First-principles data

According to transition-state theory on r2SCAN-D4//PBE0-D3(BJ) with Lindemann falloff, the gas-phase reaction OCHNCO → NHCO + CO (remark: the same calculation in ωB97M-V missed its lab check on main-group rates) has a log10 k(T, p) in s⁻¹ for T = 300 °C, p = 100 Pa, bath gas N2 of -6.4.

At the transition-state theory on r2SCAN+rVV10 level, the reaction B-N + H2 → B-H + H-N of one molecule with one B-N bond in a-SiBCN (8 at.% H, Si28B24N54C8H10 supercell) (at one representative 1.49 Å bond, attacked B coordinated to 2 N and 1 C, leaving N coordinated to 1 B and 2 Si at 104° and 129° to that bond) (remark: not checked against measurements; the glass is a bond-switching model; other bonds change too; this glass's gap and easiest reactions may be those of defects; may be several orders of magnitude too high; no tunnelling or back reaction) shows a lg k at 25 °C (rate constant k in s⁻¹, reactant molecule already beside the bond) of -23.1 and a common logarithm of the rate per bond in s⁻¹ at sorption equilibrium with 1 bar of gas at 25 °C of -24.4.

At the RPBE + harmonic transition-state theory on rescaled rev-vdW-DF2 geometries and vibrations level, inward diffusion of H at the Si-terminated MnP-type RhSi(011) surface (axes b < a < c, 1.3 H atoms/nm², from its most stable site on the surface to that up to 2.15 Å deep, no tunneling) (remark: not checked against measurements) shows a log10 of the rate coefficient in 1/s at 200 °C of 2.0, a log10 of the rate coefficient in 1/s at 300 °C of 3.9 and a log10 of the rate coefficient in 1/s at 400 °C of 5.3.

According to transition-state theory on r2SCAN+rVV10, the reaction Si-N + NH3 → Si-NH2 + H-N of one molecule with one Si-N bond in Hf2Si2O5N2 in non-crystalline form (at one 1.78 Å bond picked for a low transition state and for a low product, with the attacked Si bonded to 3 O and 1 N, and the leaving N to 3 Si at angles of 116° and 120° to the bond) (remark: not checked against measurements; a learned potential made the glass; may be several orders of magnitude too high; the search is unsure in glasses with a metal; rough, as the saddle's unstable mode wasn't resolved; no tunnelling or back reaction) has a lg k at 25 °C (rate constant k in s⁻¹, reactant molecule already beside the bond) of 8.8 and a common logarithm of the rate per bond in s⁻¹ at sorption equilibrium with 1 bar of gas at 25 °C of 0.7.

At the RPBE + harmonic transition-state theory on rescaled rev-vdW-DF2 geometries and vibrations level, inward diffusion of F at the Mo(110) surface (1.8 F atoms/nm², from its most stable site on the surface to that 2.15 to 4.3 Å deep) (remark: not checked against measurements) shows a log10 of the rate coefficient in 1/s at 200 °C of -54.4, a log10 of the rate coefficient in 1/s at 300 °C of -42.8 and a log10 of the rate coefficient in 1/s at 400 °C of -34.6.

According to RPBE + harmonic transition-state theory on rescaled rev-vdW-DF2 geometries and vibrations, outward migration of atomic hydrogen at the silicon-terminated (011) surface of IrSi (axes b < a < c, 1.3 H atoms/nm², from its most stable site 2.15 to 4.3 Å deep to that up to 2.15 Å deep, no tunneling) (remark: not checked against measurements; a whole plane shifted sideways, so it may depend on the slab's size) has a log10 of the rate coefficient in 1/s at 200 °C of 9.0, a log10 of the rate coefficient in 1/s at 300 °C of 9.7 and a log10 of the rate coefficient in 1/s at 400 °C of 10.2.

According to transition-state theory on PBE0-D3(BJ) with Lindemann falloff, the gas-phase reaction SiBr3CH3 → SiBr2CH2 + HBr (remark: the same calculation in ωB97M-V missed its lab check on main-group rates; the saddle lies below the separated products) has a log10 k(T, p) in s⁻¹ for T = 300 °C, p = 100 Pa, bath gas N2 of -14.5.

According to rev-vdW-DF2 + harmonic transition-state theory, outward migration of atomic hydrogen at the silicon-terminated (011) surface of PtSi (axes b < a < c, 1.3 H atoms/nm², from its most stable site 2.37 to 4.73 Å deep to that up to 2.37 Å deep, no tunneling) (remark: not checked against measurements; a lower route may have been missed) has a log10 of the rate coefficient in 1/s at 200 °C of 9.7, a log10 of the rate coefficient in 1/s at 300 °C of 10.2 and a log10 of the rate coefficient in 1/s at 400 °C of 10.6.

According to BEEF-vdW + harmonic transition-state theory on rescaled rev-vdW-DF2 geometries and vibrations, migration of the H atom deeper into NiSi2 at its Si-terminated (111) surface (H areal density 2.0 nm⁻², initial state: most stable subsurface site ≤ 2.58 Å deep, final state: most stable site 2.58–5.16 Å deep, no tunneling) (remark: not checked against measurements) has a log10 of the rate coefficient in 1/s at 200 °C of 6.5, a log10 of the rate coefficient in 1/s at 300 °C of 7.7 and a log10 of the rate coefficient in 1/s at 400 °C of 8.6.

According to transition-state theory on ωB97M-V//PBE0-D3(BJ) with Lindemann falloff, the gas-phase reaction Sc(Me-amd)Cp2 → Sc(CH3NC(CH2)NCH3)Cp + CpH (Me-amd: N,N'-dimethylacetamidinate) (remark: this method missed its lab check on main-group rates; the saddle lies below the separated products) has a log10 k(T, p) in s⁻¹ for T = 300 °C, p = 100 Pa, bath gas N2 of -11.2.

According to transition-state theory on r2SCAN-D4//PBE0-D3(BJ) with Lindemann falloff, the gas-phase reaction Al(iPr-amd)(C2H5)2 → AlH(iPr-amd)(C2H5) + C2H4 (iPr-amd: N,N'-diisopropylacetamidinate) (remark: the same calculation in ωB97M-V missed its lab check on main-group rates) has a log10 k(T, p) in s⁻¹ for T = 300 °C, p = 100 Pa, bath gas N2 of -5.5.

According to BEEF-vdW + harmonic transition-state theory on rescaled rev-vdW-DF2 geometries and vibrations, outward migration of nitrogen at the aluminum-terminated θ-CuAl2(001) surface (1.4 × 10¹⁴ N atoms/cm², migration from the most favorable site 2.15–5 Å deep to the most favorable one no deeper than 2.15 Å) (remark: not checked against measurements) has a log10 of the rate coefficient in 1/s at 200 °C of 1.0, a log10 of the rate coefficient in 1/s at 300 °C of 3.1 and a log10 of the rate coefficient in 1/s at 400 °C of 4.6.

According to r2SCAN+rVV10 + harmonic transition-state theory on rescaled rev-vdW-DF2 geometries and vibrations, C diffusion toward the bulk at the Pd(100) surface (1.6 C/nm², most stable site at depth ≤ 2.15 Å → most stable site at 2.15–4.3 Å depth) has a log10 of the rate coefficient in 1/s at 200 °C of -1.1, a log10 of the rate coefficient in 1/s at 300 °C of 1.3 and a log10 of the rate coefficient in 1/s at 400 °C of 3.0.

At the rev-vdW-DF2 + harmonic transition-state theory level, H diffusion toward the bulk at the Ir(111) surface (the most weakly bound atom of an adsorbed layer of 15.5 H atoms/nm² (9 per cell), with the others left on the surface, from its most stable site up to 2.15 Å deep to that 2.15 to 4.3 Å deep, no tunneling) (remark: not checked against measurements) shows a log10 of the rate coefficient in 1/s at 200 °C of 6.7, a log10 of the rate coefficient in 1/s at 300 °C of 7.8 and a log10 of the rate coefficient in 1/s at 400 °C of 8.6.

According to transition-state theory on r2SCAN+rVV10, the reaction Si-H + HCl → Si-Cl + H2 of one molecule with one Si-H bond in amorphous hydrogenated silicon carbonitride (a-SiCN:H) containing 39 at.% hydrogen (Si36N22C28H54 model) (r(Si–H) = 1.5 Å, one bond selected for low E_TS, attacked Si CN = 1 (H) + 2 (N) + 1 (C), leaving H CN = 1 (Si)) (remark: not checked against measurements; the glass is a bond-switching model; may be several orders of magnitude too high; no tunnelling or back reaction) has a lg k at 25 °C (rate constant k in s⁻¹, reactant molecule already beside the bond) of 9.3 and a common logarithm of the rate per bond in s⁻¹ at sorption equilibrium with 1 bar of gas at 25 °C of -4.1.

According to r2SCAN+rVV10 + harmonic transition-state theory on rescaled rev-vdW-DF2 geometries and vibrations, oxygen outdiffusion at the niobium (110) surface (θ_O = 1.6 nm⁻², IS: lowest subsurface minimum at depth ≤ 2.15 Å, FS: lowest on-surface minimum) has a log10 of the rate coefficient in 1/s at 200 °C of 9.2, a log10 of the rate coefficient in 1/s at 300 °C of 9.9 and a log10 of the rate coefficient in 1/s at 400 °C of 10.3.